a-InGaO (In:Ga = 2:1), O atom (bonded to 1 In and 2 Ga at 1.88 to 2.22 Å), defect-free quenched configuration #7 / HSE06 on r2SCAN geometries (remark: such values missed their lab check; a learned potential made the glass) / C_Q (e²qQ/h) of ¹⁷O 2.96 MHz
otherwise H-covered Si(001)-2×1, band of the rock of SiH3 bonded to Si (2 modes per cell) at the reacting site after the step Si2H6(g) → SiH3* + SiH3* (at the two atoms of one dimer (bare Si and bare C)), 2.4 nm² cell / GGA-PBEsol (remark: not checked against measurements; the product may have lower forms) / infrared intensity per cell for polarization perpendicular to the surface 0.0 km/mol
AlN(0001) with 0.75 F per top-layer Al atom, surface F atom (bonded to Al, and to In of the adsorbate; 0.1 Å below the adsorbate-free surface's top heavy atom; one of 2 alike) beside reacted InMe3 (split into C2H6In (on Al and F) and CH3 (on Al)), adsorbed at a surface density of 1.00 × 10¹⁴ per cm² / r2SCAN ΔSCF on r2SCAN+rVV10 geometries (remark: its lab check passed, but had no case like this; the slab has an unscreened polarization field; the slab's own field lowers the top's lines by roughly 0.55 eV against the substrate's; other products may be lower) / F 1s core ionization energy (relative to the vacuum level of the surface with no adsorbate, calibrated using one experimental peak) 691.86 eV
aqueous conversion of [Y(C2H7O7P2)(H2O)6]²⁺ (square antiprismatic, singlet, ligand bound by 2 phosphoryl O, protonated at alcohol O and phosphoryl O ×3) to [Y(C2H7O7P2)(H2O)7]²⁺ (dodecahedral, singlet, ligand bound by 1 phosphoryl O, protonated at alcohol O and phosphoryl O ×3), balanced by liquid water; ligand, in any protonation state: 1-hydroxyethane-1,1-diphosphonate / PBE0-D3(BJ)/SMD//B3LYP-D4 with no outer waters (remark: not checked against measurements) / standard ΔG at 25 °C 2.9 kJ mol⁻¹
α-cristobalite SiO2(101) with 4.9 single silanols per nm², band of the Hf-C stretch of CH bonded to two C and Hf (mixed with the skeletal bend at CH bonded to two C and Hf; 2 modes per cell) at the reacting site after the step O-H* + HfCp2Me2 → O-Hf(C5H5)2Me* + CH4, 1.6 nm² cell / GGA-PBEsol (remark: such values missed their lab check in r2SCAN+rVV10; the product may have lower forms; less sure, as it couples to atoms that were held) / intensity-weighted centroid of the harmonic frequencies 298 1/cm
zinc-blende ZnSe (F-43m), Re on Zn's site / r2SCAN with HSE06 band edges / no-phonon line energy for electron trapping by the defect in charge state +2 1.88 eV / relaxation energy E_rel (electron capture, initial charge +2) 0.21 eV / average phonon energy for electron capture in charge state +2 22 meV / S (Huang–Rhys, lower bound) for e⁻ capture at q = +2 9.6 / classical barrier for nonradiative electron capture in the +2 charge state 3.34 eV / emission linewidth at 300 K for electron capture by the +2 charge state 0.25 eV
MgZnO2 (Pmc21) with Al on 6.25% of the Mg sites (1.3×10²¹ cm⁻³), ordered alloy, periodic array of neutral dopants, at the undoped r2SCAN lattice, no spin-orbit coupling / r²SCAN (remark: the same calculation in HSE06 missed its lab check) / calculated energy gap change of the dopant-free host with an equal number of excess electrons in a homogeneous neutralizing background -0.030 eV / blue shift of the absorption edge of the undoped host at the same electron concentration in jellium 1.085 eV / electron optical effective mass (undoped host, same electron concentration, jellium background) 0.505 m_e / unscreened free-carrier plasma energy of the undoped crystal with as many electrons and a uniform neutralising background 1.90 eV
initially clean rutile GeO2(110) with 5.6 O atoms per nm² each replaced by 2 Br atoms, reaction O(surface) + Br2(g) → 2 Br(surface) + 1/2 O2(g), cell area 1.07 nm² / r2SCAN+rVV10 (remark: not checked against measurements; a rebuilt layer, which a real surface needn't reach; sensitive to the slab's thickness) / coverage-averaged reaction energy, 0 → this coverage 0.65 eV
amorphous In-Ga-Zn oxide (In:Ga:Zn = 4:2:3), Zn atom (neighbours O at 1.94, 1.95, 1.98 and 2.35 Å; nearest metal Ga at 2.87 Å; 1.92 Å from the defect) at an O vacancy with one H 3.1 Å away (charge 0; as H on metal; the missing O was bonded to 1 In, 1 Ga and 2 Zn; the metals nearest to the vacant site are Zn at 1.9 Å, In at 2.2 Å, In at 2.4 Å, Ga at 2.7 Å and Ga at 3.4 Å) / LAK on r2SCAN geometries (remark: a learned potential made the glass; it may ionize in a larger cell; this form is never the stable one in HSE06) / N_s↑ − N_s↓ in the atom's PAW sphere 0.015 electrons / on-site p spin magnetisation within the PAW radius 0.012 electrons / d contribution to the atomic spin moment inside the PAW sphere 0.007 electrons
La-doped antipolar orthorhombic Pbca ZrO2 with 6.25% La on the cation sites and 1.56% charge-compensating O vacancies on the O sites, lattice-matched to the polar phase's (111) plane under -1% biaxial strain, own minimum-energy orientation, cation disorder from a single Zr30La2O63 SQS / r2SCAN+rVV10 (remark: not checked against measurements) / total energy difference with respect to the Pca2_1 ferroelectric film -5.9 meV per formula unit
the reaction N2H4* → NH2NH* + H* on Mo(321) precovered with 12.6 NH per nm², 1.11 nm² cell / harmonic transition-state theory on optB88-vdW//rev-vdW-DF2 (remark: the same calculation in rev-vdW-DF2 missed its lab check on clean surfaces' barriers) / 200 °C forward rate constant, log10(k/s⁻¹) 6.6 / 300 °C forward rate constant, log10(k/s⁻¹) 7.7 / 400 °C forward rate constant, log10(k/s⁻¹) 8.5 / log10 of the reverse rate coefficient in s⁻¹ per surface site at 300 °C, for unit coverages of the reacting species -2.7
SnO2 with an amorphous structure, reaction Sn-O + H2O → Sn-OH + H-O of one molecule with one Sn-O bond, one representative bond, d(Sn–O) = 2.05 Å, forming ∠Sn–O–Sn = 102° and 130°, attacked Sn bound to 6 O, leaving O to 3 Sn / r2SCAN+rVV10 (remark: a learned potential made the glass; the attacked bond doesn't fully break) / calculated zone-center band gap of the transition-state supercell 1.15 eV / calculated product-state energy gap of the cell at the Gamma point 1.40 eV
Mg substituting for Co at the coincidence interface of Si-terminated CoSi2(111) with N-terminated WC-type TaN(0001), one solute atom per 0.86 nm², matched at 7:12 surface cells, rotated by 10.9°, TaN strained by -2.2% and -2.2% / r²SCAN (remark: not checked against measurements; an idealized interface, with no sites tried inside the TaN; may depend strongly on the coverage; a lower structure may exist; the clean interface may be only metastable; the solute relaxes over 1 Å off that site) / segregation energy from its most stable form, off the lattice sites beside an empty Co site, in bulk CoSi2 (negative if bound) (most stable site) -3.53 eV
monoclinic ZrO2 (#14), titanium–hafnium complex (Ti(Zr)–Hf(Zr)), charge -2, spin 1, about C1 symmetry, nucleus: O with 3 Zr at 2.11 to 2.20 Å and 1 Ti at 2.26 Å, 2.26 Å from the atom with the most spin / HSE / ¹⁷O HFC principal value A_ii (lowest in magnitude) 0.29 MHz / ¹⁷O HFC principal value A_ii (second largest in magnitude) 2.29 MHz / largest-magnitude principal value of the ¹⁷O hyperfine tensor 3.47 MHz / core-polarisation term of the isotropic ¹⁷O HFCC 0.36 MHz
hexagonal WS2 (#194), 2H in Ramsdell notation / rev-vdW-DF2 / lattice parameter a 3.171 Å / cell parameter along the c axis 12.430 Å
diffusion of the pair of substitutional B and a vacancy on Si sites along the Σ5 (310)[001] symmetric tilt grain boundary in fluorite CoSi2 / GGA-PBEsol (remark: not checked against measurements) / defect segregation energy with respect to bulk CoSi2 (negative = bound) -2.39 eV
β-Si3N4(0001) functionalized with NH2 at 6.0/nm² and NH at 6.0/nm², band of the C-C stretch of CH2 bonded to C and Ru (mixed with the C-C stretch of CH3 bonded to C; the lower in wavenumber of 2 such; one mode per cell) at the reacting site after the step Ru(dmbd)(CO)3 → Ru(dmbd)(CO)2* + CO (dmbd = 2,3-dimethylbutadiene), simulation cell of 1.5 nm² / GGA-PBEsol (remark: the product may have lower forms) / mean bond distance of the stretching bonds 1.446 Å
the aqueous cleavage of the Si-O bond of Si(OSiH3)F2-OSiH3 (a cluster model of SiO2) by HF2⁻, no further explicit waters, etchant at 1 mol/L, associative path / ωB97M-V/SMD//B3LYP-D4 (remark: this method missed its lab check; the change with temperature is unreliable; with so few waters the barrier may be far off) / ΔG‡ at 80 °C (maximum rise in G from the reactants or any prior minimum) 69.1 kJ mol⁻¹ / log10 of the reaction rate per bond in 1/s from the Eyring equation at 80 °C with 1 M etchant 2.7
interstitial O near the interface of amorphous SiO2 on amorphous InGaZnO4, 1.8 Å into the amorphous InGaZnO4 from interface 1, bonded to 1 In + 1 Si + 1 Zn at charge +2, bonded to 1 In + 1 Si + 1 Zn at charge -2, Fermi level at the VBM of amorphous InGaZnO4, against O2 molecules / r²SCAN (remark: one site in one model; the defect moves or rebonds away from this site; not converged with the cell's size; not checked against measurements) / defect formation energy in charge state +1 0.13 eV / defect formation energy in charge state 0 0.69 eV
gaseous SbCl2(OtBu), name: (tert-butoxo)dichloroantimony / ωB97M-V without VV10//ωB97X-D3(BJ) / μ 1.93 D
monoclinic (P21/c) Hf0.5Zr0.5O2 with Sr on 3.12% of the cation sites and Ta on 6.25% of the cation sites, stress-free, one quasi-random Zr15Hf14Ta2SrO64 cell / LDA (remark: not checked against measurements) / mean optical dielectric constant 5.19
a-GaZnO (Ga:Zn = 1:1), O atom (bonded to 1 Ga and 2 Zn; 3.21 Å from the defect) at interstitial H (charge -1; as H on metal; nearest metals Ga at 1.6 Å, Zn at 1.7 Å, Zn at 2.7 Å, Ga at 2.7 Å and Ga at 3.2 Å) / r²SCAN (remark: such values missed their lab check; a learned potential made the glass; usually not the lowest form at this charge; includes a lasting rearrangement of the glass) / C_Q (e²qQ/h) of ¹⁷O 5.59 MHz / asymmetry η_Q of the quadrupole coupling tensor 0.49
substitutional Cl on N sites at the (10-12) twin boundary of WC-type TaN, N substitutional site, 0.2 Å off the boundary plane, 1 solute/0.69 nm² / r²SCAN (remark: not checked against measurements) / segregation energy E_seg (zero: solute substituting in bulk TaN, negative: bound) -2.58 eV
a-GaZnO (Ga:Zn = 1:5), O atom (bonded to 1 Ga and 3 Zn; 2.70 Å from the defect) at interstitial H (charge -1; as a hydroxyl; nearest metals Zn at 2.4 Å, Zn at 2.5 Å, Zn at 2.5 Å, Zn at 2.6 Å and Ga at 2.8 Å) / r²SCAN (remark: not checked against measurements; a learned potential made the glass; metals trap two of the electrons, and in HSE06 such forms are almost never as stable as charge +1; includes a lasting rearrangement of the glass; without the cell's charged background, about 0.2 eV higher per unit of positive charge; with the core hole its sign may differ) / initial-state O 1s core-level shift (CLS) from the mean O binding energy in the defect-free film 0.24 eV / initial-state O 1s core-level shift (CLS) from the same atom's binding energy in the pristine structure 0.11 eV
interstitial B at the Si-terminated CoSi2(111)/Ti(0001) coincidence interface, 0.86 nm² of interface per solute atom, supercell with 7:12 surface cells, rotation angle 10.9°, in-plane strains in Ti of -2.2% and -2.2% / r²SCAN (remark: not checked against measurements; an idealized interface, with no sites tried inside the Ti; the partner has distorted; it's nearly two separate defects in one place; the fracture surfaces are metastable; the host has moments that may be an artifact; the interface was relaxed in a higher electronic state; on the faces it's nearly two separate defects; the conductor would break within itself first) / free-surface segregation energy from its most stable form, which pushes one Co off its site into an interstice, in bulk CoSi2 (negative if bound) (solute on the CoSi2 fracture surface) -0.75 eV
reaction tmm* → CH2C(CH)CH2* + H* on Hf/N-terminated HfN(100), tmm: trimethylenemethane / r2SCAN+rVV10//rev-vdW-DF2 (remark: the same calculation in rev-vdW-DF2 missed its lab check) / forward activation barrier from the adsorbed reactant 1.56 eV
gas-phase reaction MoH2Cp2 + cyclo[CH2SiH2CH2SiH2] → MoH(CH2SiH2CH2SiH3)Cp2, second reactant: a molecular model of a carbosilane ring of two Si; surface modeled: a low-k organosilicate / PBE0-D3(BJ)//ωB97X-D3(BJ) (remark: not checked against measurements) / heat of reaction ΔH at 298 K -18.4 kJ mol⁻¹
a-GaZnO (Ga:Zn = 5:1), O atom (bonded to 2 Ga and 1 Zn; 2.52 Å from the defect) at an O vacancy with one H 2.4 Å away (charge -1; as H on metal; the missing O was bonded to 3 Ga; the metals nearest to the vacant site are Ga at 1.5 Å, Ga at 1.7 Å, Ga at 2.1 Å, Ga at 3.1 Å and Zn at 3.4 Å) / HSE06 on r2SCAN geometries (remark: such values missed their lab check; a learned potential made the glass; metals trap two of the electrons) / C_Q (e²qQ/h) of ¹⁷O 5.54 MHz
bare Rh(111) surface, band of the antisymmetric deformation of CH3 bonded to Al and Rh (mixed with the antisymmetric deformation of CH3 bonded to Al; the higher in wavenumber of 2 such; one mode per cell) at the reacting site before the step Cl* + AlMe2* → AlMe2Cl (earlier: AlMe2Cl monomer dissociates at its bond to Cl), simulation cell of 1.0 nm² / GGA-PBEsol (remark: not checked against measurements) / infrared intensity per cell for polarization perpendicular to the surface 0.0 km/mol
GaP (space group F-43m) doped with 3.9×10²⁰ cm⁻³ Se occupying 1.56% of the P sublattice, non-SOC calculation, ordered array of neutral impurities, host at its undoped r2SCAN lattice constants / TASK on r2SCAN geometries (remark: not checked against measurements) / undoped-host L-valley offset E_L − E_c 0.232 eV / dopant-induced change in the L-valley offset from the conduction band edge 0.020 eV / position of the Γ conduction-band minimum relative to E_c before doping 0.797 eV / doping shift ΔE_Γ − ΔE_c of the CB valley at Γ relative to the band edge 0.032 eV
intergranular diffusion of Cl in fcc Ir along the (321)[-111] symmetric tilt CSL boundary (Σ7) / r²SCAN (remark: this method missed its lab check) / Q along [-111] (formation + migration) 2.29 eV / Q along [1-45] (formation + migration) 2.50 eV / activation energy difference relative to bulk diffusion, along the easiest direction -0.90 eV / lowest grain-boundary diffusion activation energy relative to bulk, including the segregation energy -2.96 eV
anion-doped polar o-Hf0.5Zr0.5O2 with 3.12% of the anion sites occupied by N and 1.56% of the O sites vacant as charge compensation, (001)-oriented film at 0% epitaxial strain, biaxial, one Hf16Zr16O61N2 special quasirandom structure, uniform switching through the t-phase / HSE06 on r2SCAN+rVV10 geometries (remark: not checked against measurements; the tetragonal structure is distorted) / ferroelectric switching barrier 50.9 meV per formula unit